First-principles data

Compound; Symmetry; Case; Theory; Remark; Result
the gas-phase dissociative electron attachment e⁻ + V(tBu)Cl3 → VCl3 + tBu⁻; -; -; B2GP-PLYP-D3(BJ)//ωB97X-D3(BJ); "not checked against measurements; spin-contaminated"; Eth (thermochemical, 0 K) 1.62 eV
bare Cu(100); -; ordered monolayer of the phosphonic acid C6H2F5O3P (R-PO(OH)2 → RPO3H* + ½ H2, R = pentafluorophenyl), 3.94 molecules per nm², 2 per cell; rev-vdW-DF2; -; "⟨N_bonds⟩ (molecule–surface) 4 per molecule; average O–Cu bond length (molecule–surface) 2.21 angstrom"
Ru; Fm-3m; in tension along [221], other stresses relaxed; RPBE; "not checked against measurements; in r2SCAN an instability sets in before the peak"; engineering tensile strain at peak stress 15 %
bare β-Si3N4(0001); -; "I atom (in H2ISi; bonded to Si, and to Si of the surface) of reacted SiH2I2 (split into H2ISi (on N and Si) and I (on Si)), coverage 0.67 per nm²"; HSE06 ΔSCF on r²SCAN+rVV10 geometries; "its lab check passed, but had no case like this; the surface is metastable, as it has a lower form; other products may be lower"; EB(I 3d5/2) (adsorbate-free surface E_vac = 0, calibrated to one experimental line) 626.58 eV
Ga-Zn-O in the amorphous phase (Ga:Zn at. ratio 5:1); -; "O atom (bonded to 2 Ga and 1 Zn; 2.59 Å from the defect) at interstitial H (charge -1; as H on metal; nearest metals Zn at 1.7 Å, Ga at 1.7 Å, Ga at 2.6 Å, Ga at 2.6 Å and Ga at 3.3 Å)"; r²SCAN; "such values missed their lab check; a learned potential made the glass; usually not the lowest form at this charge"; "¹⁷O quadrupolar coupling constant C_Q 5.50 MHz; asymmetry parameter of the nuclear quadrupole interaction 0.62"
reaction Ir(C2H4)(acac)* → Ir(acac)* + C2H4* on Ir(100); -; acac: acetylacetonate; harmonic transition-state theory on rev-vdW-DF2; this method missed its lab check on barriers; "log₁₀ of the forward rate constant kf (s⁻¹) at 200 °C -0.5; log₁₀ of the forward rate constant kf (s⁻¹) at 300 °C 1.8; log₁₀ of the forward rate constant kf (s⁻¹) at 400 °C 3.5; common logarithm of the rate constant of the back reaction in s⁻¹ per site, at 300 °C and unit coverages 1.9"
Au_4 cluster on a 1T-PtSe2 monolayer; -; most favorable adsorption geometry found, cluster unreacted with the surface; GGA-PBEsol; the same calculation in r2SCAN+rVV10 missed its lab check; "energy gain per atom on clustering of isolated adatoms (positive if clustering is favorable) 0.72 eV; dissociation energy for loss of one atom as an isolated adatom 0.97 eV; E_form per atom (vs. bulk metal) 1.31 eV; binding energy per atom relative to free atoms (positive = bound) 2.42 eV; binding energy relative to separate adsorbed clusters of 2 and 2 atoms (positive if bound) 1.31 eV"
Nb2N; P-31m; F_i, HF and H2 partial pressures of 1 bar each, compound formation neglected; PBEsol on rescaled r²SCAN geometries; not checked against measurements; "log₁₀ ceq (dissolved F atoms per host atom, T = 100 °C) -37.0; log₁₀ ceq (dissolved F atoms per host atom, T = 400 °C) -22.7; log₁₀ ceq (dissolved F atoms per host atom, T = 800 °C) -16.0"
Al(N(CH3)2)3 adsorbed on Al-terminated θ-CuAl2(001) precovered with 2.2 hfac per nm²; -; 1.83 nm² cell, hfac: hexafluoroacetylacetonate; optB88-vdW//rev-vdW-DF2; "the same calculation in rev-vdW-DF2 missed its lab check on clean surfaces; the surface itself rearranges; the layer rearranges into a higher form than its reference, and a lower one may exist; the layer has a lower arrangement that the search missed; the search may have missed a lower arrangement of the layer"; adsorption energy (negative values indicate binding) -1.72 eV
aqueous oxidation of the Ge-H bond of Ge(GeH3)3-H (a cluster model of germanium) by H2O2 with F⁻; -; one-step oxidation by 1 molar preassociated etchant with 3 added explicit waters; B3LYP-D4/C-PCM; "this method missed its lab check; B3LYP-D4 and ωB97M-V disagree, so the saddle may be misplaced; ωB97M-V's barriers for Ge and SiGe are far above those from measured etch rates"; rise in G at 25 °C evaluated between the same two points as the ωB97M-V barrier 113.9 kJ/mol
fluorinated tetragonal (rutile) GeO2(110) with surface densities of 5.6 nm⁻² terminal F and 5.6 nm⁻² bridging F; -; etch step *GeF2 + *O + HF(g) + HF(g) → *GeF2-F + *O-H + HF(g) (HF splitting its H-F bond over GeF2 and O, with a second HF as the proton's relay), before the step the site Ge has bonds of 1.84, 1.84, 1.86 and 1.86 (to O) and 1.92 and 1.92 Å (to F), 1.07 nm² slab cell; HSE06-D3(BJ)//r²SCAN+rVV10; "not checked against measurements; sensitive to the slab's thickness"; pre-reaction coadsorption energy of the two molecules (negative values indicate binding) -0.65 eV
monoclinic HfO2; P2_1/c; Zr_Hf–Al_Hf pair, charge 0, spin 1/2, about C1 symmetry, nucleus: O with 3 Hf at 2.02 to 2.16 Å, 2.93 Å from the atom with the most spin; HSE; a lower, rearranged state exists; "principal component of A(¹⁷O) with the smallest absolute value 0.23 MHz; ¹⁷O A-tensor eigenvalue of intermediate magnitude 0.50 MHz; ¹⁷O principal hyperfine coupling constant (largest in magnitude) -12.2 MHz; core contribution to the ¹⁷O Fermi contact term 3.38 MHz"
aqueous reaction H4F2N2Si2 (SMILES F[Si]1(F)N[SiH2]N1) + H2O → SiF2(OH)(NHSiH2NH2); -; undissociated species, c = 1 mol/L, pure H2O as implicit solvent only; ωB97M-V/SMD//B3LYP-D4; checked against only a few measurements; "reaction Gibbs energy ΔrG at 25 °C -97.2 kJ/mol; change in electronic energy on reaction -133.8 kJ/mol"
acetic acid attack in water that cleaves the Mo–O bond of a MoO2(OH)-OMoO2OH cluster used to model MoO3; -; plus 3 explicit H2O, etchant conc. 1 M, route beginning with attachment of the incoming group to the metal; LC-ωPBE-D3(BJ)/SMD//B3LYP-D4; "this method missed its lab check; the metal has fewer neighbors than in many solids, so may react far more easily than its film; the metal may hold too few waters; ωB97M-V's barriers on metals are below measured ones; forms with a further bridge, which can be much lower, were left out"; "maximum Gibbs energy rise from the reactants or any minimum to a later transition state at 25 °C 40.7 kJ/mol; log10 of the per-bond transition state theory rate in s⁻¹ at 25 °C in 1 M etchant 5.7"
ZrSiO4; I41/amd; B on O's site, in the growth that favours it most, with chemical potentials relative to the elements of -0.16 eV for B and -4.3 eV for O; r²SCAN with HSE06 band edges; not checked against measurements; "defect formation energy ΔHD,q (q = -3, EF = EV) 21.04 eV; ΔHf (EF = E_VBM + Eg/2) 3.22 eV"
pristine (0001) surface of hexagonal La2O3; -; ordered monolayer of the amine C10H6F17N (R-NH2 → RNH2*, R = 1H,1H,2H,2H-perfluorodecyl), 2-molecule cell, 2.99 molecules/nm²; r²SCAN+rVV10 on rev-vdW-DF2 geometries; not checked against measurements; energy of reaction per attached molecule starting from the unfunctionalised substrate and the gas (negative if downhill) -1.61 eV
gas-phase ion-pair formation e⁻ + La(NH2)(OiPr)2 → La(NH2)(OiPr)⁺ + OiPr⁻ + e⁻; -; -; r²SCAN-D4//ωB97X-D3(BJ); not checked against measurements; Eth (thermochemical, 0 K) 7.56 eV
amorphous SiO2 with 1.4 free OH per nm²; -; etch step (*O)3Si(OH) + HF(g) + NH3(g) → (*O)3SiF + H2O(g) + NH3(g) (HF replacing OH, with NH3 as the proton's relay), at the Si that starts bonded to O at 1.62, O at 1.64, O at 1.64 and O at 1.66 Å, whose 1.62 Å bond breaks, 1.45 nm² cell; r²SCAN+rVV10; "one patch of a glass that a learned potential made; one site of one small amorphous model; other bonds change too; the saddle covers only part of the step; the surface is metastable, as it has a lower form"; "ZPE correction to Ea (adsorbed state → TS) -0.09 eV; ΔZPE (separated reactants → TS) 0.17 eV"
zinc-blende GaP; F-43m; interstitial H, net spin 0 μB at charge +1 and 1 μB at charge 0, in a metastable form at charge +1; DD-r²SCAN; "one charge is never the lowest (negative U); such values missed their lab check"; "structural relaxation energy of the q = +1 state from the atomic positions of the q = 0 state 0.38 eV; Huang-Rhys parameter for charge state +1, from the relaxed geometry of charge state 0 23; effective phonon energy ħΩ in charge state +1, along the +1/0 configuration coordinate 16 meV; structural relaxation energy of the q = 0 state from the atomic positions of the q = +1 state 0.41 eV; Huang-Rhys parameter for charge state 0, from the relaxed geometry of charge state +1 22; effective phonon energy ħΩ in charge state 0, along the +1/0 configuration coordinate 18 meV"
BN; F-43m; Cl_N, 1 × 10²⁰ neutral defects per cubic centimeter; r²SCAN + T-matrix and Boltzmann transport; this method missed its lab check; "⟨τph-def⁻¹⟩ at 3 THz (mass difference only) 0.069 ns⁻¹; ⟨τph-def⁻¹⟩ at 4 THz (mass difference only) 0.24 ns⁻¹; ⟨τph-def⁻¹⟩ at 6 THz (mass difference only) 1.5 ns⁻¹; ⟨τph-def⁻¹⟩ at 8 THz (mass difference only) 7.0 ns⁻¹; ⟨τph-def⁻¹⟩ at 12 THz (mass difference only) 99 ns⁻¹; ⟨τph-def⁻¹⟩ at 16 THz (mass difference only) 82 ns⁻¹"
α-GaN; -; Mg_Ga–B_Ga pair, charge 0, C1 symmetry, local vibrational mode: the 7th highest of 9, in a phonon gap; r²SCAN; -; "modal KE fraction (N neighbour, 1.53 Å from defect B) 0.24; fraction of the mode's kinetic energy localized on the defect's B atom 0.19; modal KE fraction (N neighbour, 1.49 Å from defect B) 0.18; modal KE fraction (N neighbour, 1.55 Å from defect B) 0.11; fractional contribution to the mode kinetic energy from a Mg atom in the neighbourhood of the defect 0.10"
Si vacancy near the Si2N2O/Si(001) interface; -; site bonded to 2 N + 2 Si, 0.9 Å into Si from interface 1; HSE; "one site in one model; a nearby site is lower; a lower state of another sort isn't counted; includes a wider rearrangement of the stack; the carrier is trapped on other atoms nearby; its rebonding leaves an atom further out short of a bond; not converged with the cell's size; this method missed its lab check"; effective correlation energy U for defect charge q = -2 0.51 eV
W on Ga's site with added H near the interface of amorphous SiO2 on amorphous InGaZnO4 (model 2); -; 1.8 Å into the amorphous InGaZnO4 from interface 1; HSE; "one site in one model; the passivant doesn't stay bonded at the defect"; "net spin magnetic moment in charge state +3 1 μ_B; Hirshfeld spin population of the most spin-polarized atom, In, charge state +3 0.42 μ_B"
enol Hacac on the unpassivated silver (111) surface; -; coverage 0.87 × 10¹⁴ cm⁻², molecular state; r²SCAN+rVV10; -; "energy cost of deforming the surface to its adsorbed geometry 0.01 eV; molecular deformation energy on adsorption 0.02 eV; interaction term of the adsorption energy, with adsorbate and surface in their deformed geometries -0.82 eV; non-local dispersion part of the adsorption energy -0.50 eV"